Computed values

CdMg4SSe4 (space group I-4m2); PET-OMAD-S (machine-learned potential) (remark: without LO-TO splitting); highest-frequency Γ mode without LO–TO splitting: 341 1/cm